Calculated properties

InSn3 (I4/mmm, #139), Cd at the In position (Cd_{In}), site fraction 1/9 | PBEsol | density of states within about 0.4 eV of the Fermi level 0.519 states/eV per atom
Co3Al (Fm-3m), (110) surface, 5.9 Å film | HISS (remark: doubtful) | work function 4.42 eV
Fe4InAl3 (Pmmm) | PBEsol | volume 12.4 Å³/atom
CdAt2 (R-3m, #166), 2D form, number of layers: 1 | r2SCAN+D3(BJ) | formation energy -0.72 eV/atom
InBiS (C2/m), sheet, 5 layers | vdW-DF-cx | ionization potential 4.87 eV
Nb4Mo3Rh (Pmmm, #47), Sc at the Nb position (Sc_{Nb}) (next to 4 Mo and 4 Rh), site fraction 1/16 | PET-MAD-S 1.6 (machine-learned potential) | substitution energy -0.21 eV
Pd7WAl16 (P4/mmm, #123), dopants far apart | r2SCAN | shortest distance between the two W atoms 5.879 Å
La2Pd5Zn2 (P4/mmm, #123), Ba at the La position (Ba_{La}) (16-fold site), site fraction 1/8 | r2SCAN | lattice constant a 4.286 Å | lattice constant c 9.349 Å | mean distance from the doped site to its 16 nearest neighbours 3.356 Å | change in volume per atom 1.024 %